{"formula": "H interstitial in amorphous In-Ga-Zn-O (In:Ga:Zn = 2:1:3)", "case": "N = 162 atoms, sample 3, E_F − E_CBM = 0, with respect to ½H2", "xc": "HSE06 (relaxed in HSE06)", "remark": "a learned potential made the glass; the activation energy is too high, to judge by measurements", "sum of the lowest formation energy and the long-range migration barrier, charge +1 [eV]": 0.23}
{"formula": "interstitial H in amorphous In-Mg oxide (In:Mg = 5:1)", "case": "145-atom sample no. 5, Fermi level at the conduction band minimum, against ½H2", "xc": "r²SCAN", "remark": "a learned potential made the glass; the activation energy is too high, to judge by measurements on In-Ga-Zn oxides", "sum of the lowest formation energy and the long-range migration barrier, charge +1 [eV]": -0.42}
{"formula": "interstitial H in amorphous In-Sn oxide (In:Sn = 9:1)", "case": "mean over samples, Fermi level at the conduction band minimum, against ½H2", "xc": "HISS", "remark": "a learned potential made the glass; the activation energy is too high, to judge by measurements on In-Ga-Zn oxides", "sum of the lowest formation energy and the long-range migration barrier, charge +1 [eV]": 0.02}
{"formula": "interstitial H in amorphous In-Ga-Zn oxide (In:Ga:Zn = 1:1:2)", "case": "162-atom sample no. 6, Fermi level at the conduction band minimum, against ½H2", "xc": "DD-PBE0", "remark": "a learned potential made the glass; the activation energy is too high, to judge by measurements", "sum of the lowest formation energy and the long-range migration barrier, charge +1 [eV]": 0.59}
{"formula": "interstitial H in non-crystalline Ga-Zn oxide of metal ratio Ga:Zn = 2:1", "case": "N = 168 atoms, sample 7, E_F − E_CBM = 0, with respect to ½H2", "xc": "HISS", "remark": "a learned potential made the glass; the activation energy is too high, to judge by measurements", "sum of the lowest formation energy and the long-range migration barrier, charge +1 [eV]": 1.13}
{"formula": "interstitial H in non-crystalline In-Ge oxide of metal ratio In:Ge = 5:1", "case": "mean over samples, E_F = E_CBM, vs. ½H2", "xc": "DD-PBE0", "remark": "a learned potential made the glass; the activation energy is too high, to judge by measurements on In-Ga-Zn oxides", "sum of the lowest formation energy and the long-range migration barrier, charge +1 [eV]": 0.11}
{"formula": "H interstitial in amorphous In-Ga-Zn-O (In:Ga:Zn = 4:2:3)", "case": "N = 168 atoms, sample 5, E_F − E_CBM = 0, with respect to ½H2", "xc": "HSE06", "remark": "a learned potential made the glass; the activation energy is too high, to judge by measurements", "sum of the lowest formation energy and the long-range migration barrier, charge +1 [eV]": 0.19}
{"formula": "H interstitial in amorphous In-Si-Zn-O (In:Si:Zn = 3:1:2)", "case": "N = 145 atoms, sample 4, E_F − E_CBM = 0, with respect to ½H2", "xc": "DD-PBE0", "remark": "a learned potential made the glass; the activation energy is too high, to judge by measurements on In-Ga-Zn oxides", "sum of the lowest formation energy and the long-range migration barrier, charge +1 [eV]": 0.63}